amorphous SiO2 with 4.1 Si-CH3 per nm², etch step (*O)3Si(CH3) + HF(g) + HF(g) → (*O)2SiF(CH3) + *OH + HF(g) (HF breaking the Si-O back bond, with a second HF as the proton's relay), at the Si that starts bonded to O at 1.62, O at 1.64, O at 1.67 and C at 1.85 Å, whose 1.62 Å bond breaks, 1.45 nm² cell | r²SCAN+rVV10 (remark: not checked against measurements; may include the release of crowding strain; one patch of a glass that a learned potential made; one site of one small amorphous model) | energy of the separated products relative to the separated reactants: -0.20 eV | reaction energy from separated reactants to adsorbed products: -0.60 eV
SiCl₃CH₃* decomposition to SiCl₂CH₃* + Cl* on the Si termination of C49-TiSi₂(021) in the a < c < b cell setting | RPBE//rev-vdW-DF2 (remark: not checked against measurements) | ΔE of reaction with adsorbates at infinite separation: -0.47 eV
OSG network (SiCOH) of composition Si₂₇C₁₈O₄₅H₅₄ with 1.5 silicon atoms per CH3 group, reaction Si-CH3 + HBr → Si-Br + CH4 of one molecule with one Si-CH3 bond, search over bonds of this kind, lowest result | rev-vdW-DF2 on r²SCAN+rVV10 geometries (remark: the same calculation in r2SCAN+rVV10 missed its lab check on reaction energies; the glass is a bond-switching model) | overall reaction energy from the separated molecule and glass to the reacted glass and gaseous by-product (negative if exothermic): -1.04 eV
dissociation step *CCHCH₂CCCHCHC → *CCH₂CHC + *CCHCHC on the (111) facet of Ir | optB88-vdW//rev-vdW-DF2 (remark: not checked against measurements) | ΔE of reaction with adsorbates at infinite separation: 0.13 eV
amorphous HfO2 with 6.7 OH per nm², reaction O-[C3H9Si]* + Hf(MeCp)2Me(OMe) → O-Hf(MeCp)2(OMe)* + [C3H9Si]Me (Hf(MeCp)2Me(OMe) = methoxo(methyl)bis(methylcyclopentadienyl)hafnium) at a full inhibitor layer of (dimethylamino)trimethylsilane (bound by SiMe3(NMe2) + H* → SiC3H9* + C2H7N; 2.5 per nm²), less one molecule per cell,, 1.19 nm² cell | HSE06-D3(BJ)//r²SCAN+rVV10 (remark: not checked against measurements; one patch of a glass that a learned potential made) | final-state energy with products adsorbed, relative to reactants at infinite separation: -1.74 eV | energy of the separated products relative to the separated reactants: -1.04 eV
reaction cyclo[C(C(C)(CH))CHCHC(CH2)CHCH]* → cyclo[C(CC)CHCHC(CH2)CHCH]* + CH* on Ru(0001) | optB88-vdW//rev-vdW-DF2 (remark: not checked against measurements) | ΔE of reaction with adsorbates at infinite separation: -0.14 eV
step in which adsorbed MoHF₄ and adsorbed H react to give adsorbed MoF₄ and adsorbed H₂ on Mo(110) | r²SCAN+rVV10//rev-vdW-DF2 (remark: this method puts whole depositions too far uphill) | ΔE of reaction with adsorbates at infinite separation: 0.49 eV
a-Ta₂O₅ with a surface OH coverage of 4.7 per nm², reaction O-H* + Hf(NMe2)4 → O-Hf(NMe2)3* + HNMe2 (Hf(NMe2)4 = tetrakis(dimethylamido)hafnium) at a full inhibitor layer of (dimethylamino)trimethylsilane (bound by SiMe3(NMe2) + H* → SiC3H9* + C2H7N; 3.9 per nm²), less one molecule per cell,, 1.27 nm² supercell | rev-vdW-DF2//r²SCAN+rVV10 (remark: not checked against measurements; one patch of a glass that a learned potential made; the slab has a lower form) | final-state energy with products adsorbed, relative to reactants at infinite separation: -0.61 eV | energy of the separated products relative to the separated reactants: -0.73 eV
elementary step CH₃CH* + * → CH₃C* + H* on tetragonal WSi₂(112) with Si termination | RPBE//rev-vdW-DF2 (remark: not checked against measurements; the surface itself rearranges) | ΔE of reaction with adsorbates at infinite separation: -0.31 eV
the reaction CHNH* → CH* + NH* on Al-terminated Al3Ta(110) | optB88-vdW//rev-vdW-DF2 (remark: not checked against measurements) | ΔE of reaction with adsorbates at infinite separation: -0.99 eV
reaction CNH* → CN* + H* on Al/Ni-terminated NiAl(110) precovered with 6.4 CN per nm², surface cell area 0.94 nm² | r²SCAN+rVV10//rev-vdW-DF2 (remark: not checked against measurements; the layer rearranges into a higher form than its reference, and a lower one may exist) | ΔE of reaction with adsorbates at infinite separation: 0.30 eV
reaction Rh(cod)* → Rh(cyclo[CH2CH2CHCHCH2CHCHCH])* + H* on Rh(111), cod: 1,5-cyclooctadiene | RPBE//rev-vdW-DF2 (remark: this method puts whole depositions too far uphill) | ΔE of reaction with adsorbates at infinite separation: 0.20 eV